- TaN (P-6m2), interstitial P (P_i) diffusion, kick-out configuration with P in place of N at the energy minimum, transport in the fastest direction, lying within the (001) plane: PBEsol + harmonic transition-state theory on rescaled r²SCAN geometries and vibrations (remark: not checked against measurements; the small cell strains the interstitial, raising its energy; the small cell strains the saddle, raising its energy; a lower path may have been missed; most of the impurity would be trapped at vacancies, so a measured diffusivity would be lower) common logarithm of the diffusion constant in m² s⁻¹ at 100 °C -52.9, common logarithm of the diffusion constant in m² s⁻¹ at 400 °C -32.2, common logarithm of the diffusion constant in m² s⁻¹ at 800 °C -22.8, diffusion Ea (local Arrhenius slope, 400 °C) 3.42 eV, log₁₀ of the diffusivity prefactor in m²/s at 400 °C -6.6
- Ti2N (P42/mnm), interstitial B (B_i) diffusion, along [001], the fastest diffusion direction: r²SCAN + harmonic transition-state theory (remark: not checked against measurements; one saddle of the network is mostly a move of host atoms, with an assumed prefactor) common logarithm of the diffusion constant in m² s⁻¹ at 100 °C -14.0, common logarithm of the diffusion constant in m² s⁻¹ at 400 °C -11.0, common logarithm of the diffusion constant in m² s⁻¹ at 800 °C -9.6, diffusion Ea (local Arrhenius slope, 400 °C) 0.49 eV, log₁₀ of the diffusivity prefactor in m²/s at 400 °C -7.3
- excess bromine atom in a-Ru50Ta50, average over simulation cells, without tunneling correction: RPBE + harmonic transition-state theory on rescaled r²SCAN geometries and vibrations (remark: not checked against measurements; a site's energy may be too low, if the glass itself settled; a most stable site has a host atom moved to another place, and a lower one may have been missed; the chain of hops may not join up in DFT; for H in metallic glasses such barriers are mostly above the measured ones; a learned potential made the glass; may be off by several orders of magnitude) decadic logarithm of the 25 °C diffusion constant in m²/s -48.9, decadic logarithm of the 100 °C diffusion constant in m²/s -40.5, decadic logarithm of the 400 °C diffusion constant in m²/s -25.6
- AlTi2N (P63/mmc), interstitial O (O_i) diffusion, in the (001) plane, along the fastest axis: r²SCAN+rVV10 + harmonic transition-state theory on rescaled r²SCAN geometries and vibrations (remark: not checked against measurements; one saddle of the network is mostly a move of host atoms, with an assumed prefactor) common logarithm of the diffusion constant in m² s⁻¹ at 100 °C -28.9, common logarithm of the diffusion constant in m² s⁻¹ at 400 °C -18.6, common logarithm of the diffusion constant in m² s⁻¹ at 800 °C -13.8, diffusion Ea (local Arrhenius slope, 400 °C) 1.72 eV, log₁₀ of the diffusivity prefactor in m²/s at 400 °C -5.8
- Pt (Fm-3m), interstitial Br (Br_i) diffusion: r²SCAN+rVV10 + harmonic transition-state theory on rescaled r²SCAN geometries and vibrations (remark: not checked against measurements; run without spin, though r2SCAN would give the crystal moments; the small cell strains the interstitial, raising its energy; the small cell strains the saddle, raising its energy; most of the impurity would be trapped at vacancies, so a measured diffusivity would be lower) common logarithm of the diffusion constant in m² s⁻¹ at 100 °C -13.1, common logarithm of the diffusion constant in m² s⁻¹ at 400 °C -10.1, common logarithm of the diffusion constant in m² s⁻¹ at 800 °C -8.7, diffusion Ea (local Arrhenius slope, 400 °C) 0.50 eV, log₁₀ of the diffusivity prefactor in m²/s at 400 °C -6.4
- AlMo3 (Pm-3n), interstitial Ar (Ar_i) diffusion: r²SCAN + harmonic transition-state theory (remark: not checked against measurements; most of the impurity would be trapped at vacancies, so a measured diffusivity would be lower) common logarithm of the diffusion constant in m² s⁻¹ at 100 °C -11.9, common logarithm of the diffusion constant in m² s⁻¹ at 400 °C -9.6, common logarithm of the diffusion constant in m² s⁻¹ at 800 °C -8.6, diffusion Ea (local Arrhenius slope, 400 °C) 0.37 eV, log₁₀ of the diffusivity prefactor in m²/s at 400 °C -6.8
- an extra H atom in amorphous W2C, mean over cells, no tunneling: RPBE + harmonic transition-state theory on rescaled r²SCAN geometries and vibrations (remark: not checked against measurements; for H in metallic glasses such barriers are mostly above the measured ones; a learned potential made the glass; may be off by several orders of magnitude) decadic logarithm of the 25 °C diffusion constant in m²/s -21.4, decadic logarithm of the 100 °C diffusion constant in m²/s -18.4, decadic logarithm of the 400 °C diffusion constant in m²/s -13.0
- Al2Pt (Fm-3m), interstitial Cl (Cl_i) diffusion, host Pt pushed off its site and replaced by Cl in the relaxed initial state: r²SCAN + harmonic transition-state theory (remark: not checked against measurements; the lowest interstitial has a host atom off its site, which may take a high barrier to reach; in the undisturbed crystal it would dissolve less, bind to vacancies much more strongly and perhaps move faster; an unconverged hop may be higher; reaching this path from the most stable site may cost more) common logarithm of the diffusion constant in m² s⁻¹ at 100 °C -37.5, common logarithm of the diffusion constant in m² s⁻¹ at 400 °C -24.0, common logarithm of the diffusion constant in m² s⁻¹ at 800 °C -17.7, diffusion Ea (local Arrhenius slope, 400 °C) 2.25 eV, log₁₀ of the diffusivity prefactor in m²/s at 400 °C -7.1
- MoN (Pnma), interstitial P (P_i) diffusion, resting configuration: P substituting for N, displaced N atom pushed off its site, minimum-diffusivity direction [100]: PBEsol + harmonic transition-state theory on rescaled r²SCAN geometries and vibrations (remark: not checked against measurements; the small cell strains the interstitial, raising its energy; the small cell strains the saddle, raising its energy; one saddle of the network is mostly a move of host atoms, with an assumed prefactor; a lower path may have been missed; most of the impurity would be trapped at vacancies, so a measured diffusivity would be lower; reaching this path from the most stable site may cost more) common logarithm of the diffusion constant in m² s⁻¹ at 100 °C -63.7, common logarithm of the diffusion constant in m² s⁻¹ at 400 °C -38.2, common logarithm of the diffusion constant in m² s⁻¹ at 800 °C -26.3, diffusion Ea (local Arrhenius slope, 400 °C) 4.25 eV, log₁₀ of the diffusivity prefactor in m²/s at 400 °C -6.4
- CoSi (P213), interstitial B (B_i) diffusion: PBEsol + harmonic transition-state theory on rescaled r²SCAN geometries and vibrations (remark: not checked against measurements; most of the impurity would be trapped at vacancies, so a measured diffusivity would be lower) common logarithm of the diffusion constant in m² s⁻¹ at 100 °C -27.2, common logarithm of the diffusion constant in m² s⁻¹ at 400 °C -17.6, common logarithm of the diffusion constant in m² s⁻¹ at 800 °C -13.2, diffusion Ea (local Arrhenius slope, 400 °C) 1.60 eV, log₁₀ of the diffusivity prefactor in m²/s at 400 °C -5.7
- Al (Fm-3m), interstitial Br (Br_i) diffusion: r²SCAN+rVV10 + harmonic transition-state theory on rescaled r²SCAN geometries and vibrations (remark: not checked against measurements; the small cell strains the interstitial, raising its energy; the small cell strains the saddle, raising its energy; the barrier differs much at the rougher settings that chose the path; most of the impurity would be trapped at vacancies, so a measured diffusivity would be lower) common logarithm of the diffusion constant in m² s⁻¹ at 100 °C -11.2, common logarithm of the diffusion constant in m² s⁻¹ at 400 °C -9.0, common logarithm of the diffusion constant in m² s⁻¹ at 800 °C -8.0, diffusion Ea (local Arrhenius slope, 400 °C) 0.37 eV, log₁₀ of the diffusivity prefactor in m²/s at 400 °C -6.2
- AlNi3 (Pm-3m), interstitial Br (Br_i) diffusion, path involves Ni kick-out, forming Br_Ni: r²SCAN + harmonic transition-state theory (remark: not checked against measurements; run without spin, though r2SCAN would give the crystal moments; the small cell strains the interstitial, raising its energy; the small cell strains the saddle, raising its energy; most of the impurity would be trapped at vacancies, so a measured diffusivity would be lower) common logarithm of the diffusion constant in m² s⁻¹ at 100 °C -16.8, common logarithm of the diffusion constant in m² s⁻¹ at 400 °C -12.3, common logarithm of the diffusion constant in m² s⁻¹ at 800 °C -10.2, diffusion Ea (local Arrhenius slope, 400 °C) 0.75 eV, log₁₀ of the diffusivity prefactor in m²/s at 400 °C -6.7